Crystal & Symmetry & Theory & Result \\
\hline
CsRbLi4As2 & Pmm2 & DFT-r2SCAN & r2SCAN gap without the coupling 1.10 eV \\
K$_2$Cd$_2$O$_3$ & P2$_1$/c & DFT-r2SCAN & elastic constant (C44) 19.2 GPa; elastic constant (C55) 14.2 GPa; elastic constant (C66) 18.9 GPa; elastic constant (C15) 1.5 GPa; elastic constant (C25) -4.5 GPa; elastic constant (C35) 3.7 GPa \\
Ga2ZnMgLa & I-4m2 & DFT-r2SCAN & shear modulus 50.2 GPa; Young's modulus 121 GPa; Poisson ratio 0.20; density 5.81 g/cm³; hydrostatic bulk modulus 67.6 GPa; universal anisotropy index 0.19 \\
ScTi3 & Pmmn & DFT-r2SCAN & states at the Fermi level 0.90 per eV per atom \\